Formula  Symmetry  System  Functional  Result  measured
rutile SnO₂  -  pressure: 5 GPa  PET-OMat-S (machine-learned potential)  wavenumber of the lowest-lying optical phonon at the Brillouin zone centre (negative if imaginary) 12.37 1/cm  -
Al₂NP  No. 156  +2% (0001) biaxial strain  DFT-r2SCAN  wavenumber of the lowest-lying optical phonon at the Brillouin zone centre (negative if imaginary) 157.9 1/cm  -
TiTaC₂  No. 123  +2% [100] uniaxial strain  DFT-r2SCAN  wavenumber of the lowest-lying optical phonon at the Brillouin zone centre (negative if imaginary) 233.7 1/cm  -
Fe₄GaAlB₄  No. 65  -  MACE-MPA-0 (machine-learned potential)  wavenumber of the lowest-lying optical phonon at the Brillouin zone centre (negative if imaginary) 142.0 1/cm  -
trigonal Se  No. 152  -  SCAN  wavenumber of the lowest-lying optical phonon at the Brillouin zone centre (negative if imaginary) 98.68 1/cm  -
L10 FePt  P4/mmm  -  DFT-PBEsol  wavenumber of the lowest-lying optical phonon at the Brillouin zone centre (negative if imaginary) 167.2 1/cm  -
YLuAl2O6  I-42m  -  DFT-r2SCAN  wavenumber of the lowest-lying optical phonon at the Brillouin zone centre (negative if imaginary) -190.5 1/cm  -
delafossite CuInO₂  No. 166  -  SevenNet-0 (machine-learned potential)  wavenumber of the lowest-lying optical phonon at the Brillouin zone centre (negative if imaginary) 109.8 1/cm  -
cubic SrNbO₃  -  -1% [110] uniaxial strain  DFT-PBE  wavenumber of the lowest-lying optical phonon at the Brillouin zone centre (negative if imaginary) 80.31 1/cm  -
ordered Ge₀.₂₅Si₀.₇₅  No. 156  +0.8% [0001] uniaxial strain  MACE-MPA-0 (machine-learned potential)  wavenumber of the lowest-lying optical phonon at the Brillouin zone centre (negative if imaginary) 116.4 1/cm  -
PtNiCu₂Al₄  No. 47  -  DFT-PBE  wavenumber of the lowest-lying optical phonon at the Brillouin zone centre (negative if imaginary) 79.47 1/cm  -
HfTiB4  P6/mmm  +2.4% uniaxial strain along [0001]  DFT-r2SCAN  wavenumber of the lowest-lying optical phonon at the Brillouin zone centre (negative if imaginary) 213.4 1/cm  -
ordered Cd₀.₅Zn₀.₅S  No. 156  -  DFT-PBE  wavenumber of the lowest-lying optical phonon at the Brillouin zone centre (negative if imaginary) 53.13 1/cm  -
HfSiO₄  No. 216  -  PBE+D3(BJ)  wavenumber of the lowest-lying optical phonon at the Brillouin zone centre (negative if imaginary) 18.60 1/cm; average high-frequency dielectric constant 2.245  HfSiO4 (phase not stated): electronic permittivity = 3.8
WRe  No. 65  -2% (100) biaxial strain  SevenNet-l3i5 (machine-learned potential)  wavenumber of the lowest-lying optical phonon at the Brillouin zone centre (negative if imaginary) 60.02 1/cm  -
CuPt-ordered In₀.₅Al₀.₅P  -  -3% (0001) biaxial strain  DFT-PBE  wavenumber of the lowest-lying optical phonon at the Brillouin zone centre (negative if imaginary) 75.04 1/cm  -
wurtzite HgTe  -  -  PET-MAD-S 1.6+D3(BJ) (machine-learned potential)  wavenumber of the lowest-lying optical phonon at the Brillouin zone centre (negative if imaginary) 20.24 1/cm  -
Pb₂Ga  No. 139  -  DFT-PBEsol  wavenumber of the lowest-lying optical phonon at the Brillouin zone centre (negative if imaginary) 35.36 1/cm  -
2H-InAs  -  +2.25% shear deformation between [1-100] and [11-20]  DFT (LDA)  wavenumber of the lowest-lying optical phonon at the Brillouin zone centre (negative if imaginary) 37.42 1/cm  -
Zr₆C₅N  No. 12  -  PET-OMat-S (machine-learned potential)  wavenumber of the lowest-lying optical phonon at the Brillouin zone centre (negative if imaginary) 169.2 1/cm  -
ZrO₂  No. 29  -0.5% (001) biaxial strain  rigid-ion Morse (force field)  wavenumber of the lowest-lying optical phonon at the Brillouin zone centre (negative if imaginary) 182.7 1/cm  -
rutile IrO₂  -  +1.5% equibiaxial strain in (001), other strain components zero  vdW-DF-C09  wavenumber of the lowest-lying optical phonon at the Brillouin zone centre (negative if imaginary) 170.0 1/cm  -
Sn₃Se₂Te  No. 164  -0.75% (0001) biaxial strain  DFT-PBEsol  wavenumber of the lowest-lying optical phonon at the Brillouin zone centre (negative if imaginary) 32.36 1/cm  -
Ti6CN5  P-3m1  -  PET-MAD-S 1.6 (machine-learned potential)  wavenumber of the lowest-lying optical phonon at the Brillouin zone centre (negative if imaginary) 121.2 1/cm  -